First-principles data

We ran ωB97X-D3(BJ) on the gas-phase oxidative addition CuI + CH3CH2I → Cu(C2H5)I2 (remark: a species has a lower, rearranged form; the path may end in a higher isomer of the product; a species is a high-lying triplet, not what would really form) and found that its partial charge on the product's copper atom (Hirshfeld scheme) is 0.32 e.